[DFT (r2SCAN)] bismuth copper oxide (BiCuO2) (P63/mmc, #194): formation enthalpy = -0.88 eV atom⁻¹